Simulation summary

In₂CuAg₃ (Pm, #6), shear strain of +0.75% between the [001] and [010] directions | PET-OMat-S (machine-learned potential) | strain energy E_s 0.082 meV per atom | τ 0.159 GPa
Ba2BiTaO6 (C2/m), +2% uniaxial strain along [001] | r2SCAN | strain energy E_s 3.302 meV per atom | σ_uniaxial (tensile > 0) 3.380 GPa
Sc₂RbCl₇ (Cmmm, #65), ε_biax = +3% in the (001) plane, all other strains zero | LDA | strain energy E_s 15.44 meV per atom | direction-averaged in-plane stress σ_ip (positive for tension) 3.118 GPa
MgHg5Se4Te2 (P3m1), -1% biaxial strain in the (0001) plane | r2SCAN | strain energy E_s 1.523 meV per atom | direction-averaged in-plane stress σ_ip (positive for tension) -0.788 GPa
ThK₂Br₆ (P3̄1m, #162), -2% uniaxial strain parallel to [112̄0] | r²SCAN+D3(BJ) | strain energy E_s 0.631 meV per atom | σ_uniaxial (tensile > 0) -0.250 GPa
InSc₂N₃ (Immm, #71), +2% uniaxial strain parallel to [100] | PET-OMAD-S (machine-learned potential) | strain energy E_s 4.643 meV per atom | σ_uniaxial (tensile > 0) 6.342 GPa
PbSiGe₂ (C2/m, #12), +3% uniaxial strain parallel to [010] | HSE06 | strain energy E_s 7.101 meV per atom | σ_uniaxial (tensile > 0) 2.875 GPa
SiGe7 (P-4m2), -1% uniaxial strain along [110] | PBEsol | strain energy E_s 0.679 meV per atom | σ_uniaxial (tensile > 0) -0.963 GPa